{"formula": "tetragonal ordered PtSe0.5S0.5", "sg": "P4_2/mcm", "xc": "TASK", "calculated direct–fundamental bandgap difference (TASK) [eV]": 0.12}
{"formula": "tetragonal CuB2O4", "sg": "I-42d", "xc": "HSE06, on the structure from r²SCAN+U", "high-frequency dielectric constant ε∞": 3.15}
{"formula": "tetragonal La3Ni2B2N3", "sg": "I4/mmm", "case": "(001) facet, spin polarisation off", "xc": "DFT (r2SCAN)", "γ_surf [J/m^2]": 0.94}
{"formula": "cubic Rh2O3", "sg": "Ia-3", "xc": "hybrid DFT (HSE06)", "heat of formation [eV/atom]": -0.74, "experiment": "Rh2O3 (phase not stated): formation enthalpy = -383 kJ/mol (298 K)"}
{"formula": "LaSbSiO6", "sg": "P-31c", "xc": "DFT (r2SCAN)", "ρ_calc [g/cc]": 5.62, "energy relative to the most stable decomposition products [meV/atom]": 34, "energy of cohesion [eV/atom]": 5.83}
{"formula": "tetragonal Sm3BiO3", "sg": "P4_2/mnm", "xc": "DFT (r2SCAN)", "remark": "with spin-orbit coupling", "energy relative to the most stable decomposition products [meV/atom]": 43}
{"formula": "tetragonal FeAl3", "sg": "P4_2/mnm", "xc": "hybrid DFT (HSE06)", "BTE-calculated κ_latt in the direction of easiest heat flow at 300 K (DFT-HSE06) [W/mK]": 11.06, "ΔκL/κL from natural to isotopically pure composition (HSE06, 300 K) [%]": 0.3}
{"formula": "tetragonal Ni3PdZn4", "sg": "I4/mmm", "xc": "DFT (r2SCAN)", "r2SCAN square-wire resistivity ρ (w = 8 nm, T = 300 K) [uOhm cm]": 10.6}
{"formula": "trigonal AlSi3Te6", "sg": "P312", "xc": "r²SCAN+D4", "ρ_calc [g/cc]": 5.05, "energy relative to the most stable decomposition products [meV/atom]": 66, "DOS at the Fermi level [per eV per atom]": 0.37}
{"formula": "hexagonal IrBO3", "sg": "P6_322", "case": "(0001) facet", "xc": "DFT (r2SCAN)", "remark": "may be polar", "γ_surf [J/m^2]": 3.02}
{"formula": "tetragonal CuZn2AlSe4", "sg": "I-42m", "case": "carriers: electrons", "xc": "PBEsol, with HSE06's band energies", "μe (best axis, full e–ph matrix elements) [cm² V⁻¹ s⁻¹]": 860, "ab-plane electron mobility μe for tetragonal, trigonal or hexagonal symmetry [cm² V⁻¹ s⁻¹]": 860, "μe along c [cm² V⁻¹ s⁻¹]": 850, "electron weighted mobility μw (mobility × DOS mass^(3/2)) [cm² V⁻¹ s⁻¹]": 49, "momentum relaxation time τm of electrons [fs]": 77, "thermopower magnitude at an electron density of 10¹⁸ cm⁻³ from the same model [μV/K]": 220}
{"formula": "cubic Na6GaH8", "sg": "Fm-3m", "xc": "DFT-PBEsol", "heat of formation [eV/atom]": -0.09}
{"formula": "orthorhombic ScSe2S", "sg": "Cmcm", "xc": "G0W0@r²SCAN", "remark": "a lower bound", "G0W0 quasiparticle lifetime of electrons 2 eV above the Fermi level [fs]": 32.9, "G0W0 electron inelastic scattering length at 2 eV [nm]": 11.1}
{"formula": "Cu2NiTiO4", "sg": "P2/m", "xc": "r²SCAN+U", "ρ_calc [g/cc]": 5.51, "energy relative to the most stable decomposition products [meV/atom]": 15, "experiment": "Cu2NiTiO4 (CuFeO2 type, R-3m): density = 5.48 g/cm³ (X-ray density)"}
{"formula": "orthorhombic SnGeTeSe", "sg": "Pmn2_1", "case": "temperature: 900, bands: hse06, carriers: holes, doping: 19", "xc": "r²SCAN's bands fitted to HSE06's (with spin-orbit coupling)", "band-gap energy of the bands employed, from HSE06 with spin-orbit coupling (SOC) [eV]": 0.79}
{"formula": "orthorhombic Zr3SeS5", "sg": "Pnma", "xc": "DD-RSH-CAM with spin-orbit coupling", "calculated DD-RSH-CAM direct–fundamental gap difference Eg,dir − Eg [eV]": 0.16}